Simulation summary

HSE06@PBE predicts that Mg2SnSiN4 (space group I-4) (uniaxial strain ∥ [100]: +1.5%) has a computed band-gap energy of 3.48 eV.
GGA-PBE gives Hf3TiN2 (space group Amm2) (+2.4% uniaxial strain along [001], other dimensions held) a computed band-gap energy of 0.00 eV.
PBE0@PBE predicts that NaSr3BiO6 (space group R-3c) (+2.4% uniaxial strain along [1-100], other dimensions held) has a computed band-gap energy of 3.89 eV.
HSE gives Pb4SSeTe2 (space group Pmm2) (ε_biax = -0.8% in the (001) plane) a computed band-gap energy of 0.87 eV.
rev-vdW-DF2 predicts that ZnPb2HfO5 (space group P3m1) (remark: doubtful: the gap is so narrow that the bands may be crossed or inverted) has a computed band-gap energy of 0.12 eV.
BLYP gives Ti2RuAl (space group P4/mmm) a computed band-gap energy of 0.00 eV.
r²SCAN gives In3Ga2AlP6 (space group Cm) a computed band-gap energy of 1.52 eV.
GW (G0W0 from PBEsol) gives ordered Ga0.5Al0.5As (space group P-4m2) (remark: doubtful: the step to a band edge, which was taken from another method's bands, may not hold here) a computed band-gap energy of 1.73 eV.
GW (G0W0 from PBEsol) gives h-BN (space group P63/mmc) (uniaxial strain ∥ [11-20]: -2%) a computed band-gap energy of 5.15 eV. In the lab, unstrained BN (hexagonal, P63/mmc) shows a band gap of 6.4 eV (approximate).
GGA-PBEsol predicts that Pb4S2SeTe (space group Pmm2) (P = 1 GPa) has a computed band-gap energy of 0.15 eV.
r2SCAN+D3(BJ) predicts that AlB3N4 (space group Imm2) (P = 4.5 GPa) has a computed band-gap energy of 2.47 eV.
GGA-PBEsol gives ZrTiVN3 (space group P3m1) (uniaxial strain ∥ [1-100]: +0.8%) a computed band-gap energy of 0.00 eV.
rev-vdW-DF2 gives CaCl2 (space group R-3m) a computed band-gap energy of 5.09 eV. Experiment gives CaCl2 (Pnnm) a band gap of 10.5 eV (single crystal, XPS and quantum yield).
HSE gives an atomically thin sheet of NdLaS6 a computed band-gap energy of 0.00 eV.
SCAN gives Ta2NbVO10 (space group Pm) (uniaxially strained by +1.5% along [001], zero transverse strain) a computed band-gap energy of 1.72 eV.
revPBE predicts that Sn4SSeTe2 (space group Pmm2) has a computed band-gap energy of 0.00 eV.
HSE predicts that Pb2SnTiO6 (space group R3m) (ε_biax = +2% in the (0001) plane) has a computed band-gap energy of 3.83 eV.
AM05 gives cubic perovskite CsCdF3 (space group Pm-3m) a computed band-gap energy of 3.33 eV.
LAK predicts that YHfNbAl (space group Pmm2) has a computed band-gap energy of 0.00 eV.
r²SCAN predicts that Nb2S3Se (space group P-3m1) has a computed band-gap energy of 0.00 eV.
optB86b-vdW gives ordered Nb0.5Ta0.5C (space group P4/mmm) (constrained to the VTaC2 lattice) a computed band-gap energy of 0.00 eV.
DFT-LDA predicts that Ga4TeSeS2 (space group P3m1) (+1.5% biaxial strain in the (0001) plane, other dimensions held) (remark: doubtful: the gap is so narrow that the bands may be crossed or inverted) has a computed band-gap energy of 0.13 eV.
DFT-LDA gives HfWO5 (space group Amm2) a computed band-gap energy of 0.00 eV.
RPBE predicts that Ag2I3 (space group R-3c) (P = 8 GPa) has a computed band-gap energy of 0.00 eV.